Formula	System	Theory	Remark	Result
Si substituting for Al at the coincidence interface of NiAl(110) with bcc Ta(110)	one solute atom per 0.70 nm², matched at 2:3 surface cells, rotated by 0°, Ta strained by 0.1% and 0.1%	r2SCAN meta-GGA	not checked against measurements; an idealized interface, with no sites tried inside the Ta; the conductor would break within itself first	bulk-to-free-surface segregation energy of a substitutional solute, bulk NiAl to NiAl fracture surface (negative ⇒ segregation favoured) -0.28 eV
Si-for-Ni substitution at the coincidence-type interphase boundary between (110)-oriented NiAl and (0001)-oriented Ru	1 solute per 0.93 nm², 8:15 surface unit cell match, twist angle 30°, Ru strain -0.2% and -2.2%	r2SCAN meta-GGA	not checked against measurements; an idealized interface, with no sites tried inside the Ru; the conductor would break within itself first	bulk-to-free-surface segregation energy of a substitutional solute, bulk NiAl to NiAl fracture surface (negative ⇒ segregation favoured) -1.41 eV
Ni on the Al site at the coincidence interface between NiAl(110) and Si-terminated 3C-SiC(111)	single antisite per 1.16 nm², domain-matched 10:14 in surface cells, rotated 10.9°, residual strain of 1.4% and -0.6% in the SiC	r2SCAN meta-GGA	not checked against measurements; an idealized interface, with no sites tried inside the SiC; includes a transfer of charge that parted faces wouldn't have	free-surface segregation energy from a substitutional site in bulk NiAl (negative if bound) (antisite atom on the SiC fracture surface) 1.65 eV
Si_Al substitutional defect at the coincidence-site interface of NiAl(110) and Ta-terminated WC-structured TaN(0001)	interfacial solute density of one atom per 1.51 nm², 13:20 surface cells in coincidence at 16.1°, TaN side strained by 1.5% and -0.6%	r2SCAN meta-GGA	not checked against measurements; an idealized interface, with no sites tried inside the TaN; the host has moments that may be an artifact; the conductor would break within itself first	bulk-to-free-surface segregation energy of a substitutional solute, bulk NiAl to NiAl fracture surface (negative ⇒ segregation favoured) -0.31 eV